We ran GGA-PBEsol on Li₂TaSbO₆ (R3̄) (remark: without LO-TO splitting) and found that its top optical phonon is 849 cm⁻¹.